## GaInAsSb (space group R3m)
DFT (PBE) results
lattice constant a: 4.386 Å
lattice constant c: 21.52 Å

## SnZnSb2 (space group I-42d), aluminum at the tin position (AlSn), with 12.5% aluminum
DFT-LDA results
lattice constant a: 6.184 Å
lattice constant c: 12.47 Å
mean distance from the doped site to its 4 nearest neighbours: 2.660 Å
change in volume per atom: -1.394 %

## MoNb (space group Cmmm)
DFT (PBE) results
lattice constant a: 3.229 Å
lattice constant b: 4.598 Å
lattice constant c: 4.527 Å

## Cd4Se3Te (space group P3m1), ε_biaxial = +2.4%, strain plane (0001)
DFT (PBE) results
lattice constant a: 4.568 Å
lattice constant c: 14.30 Å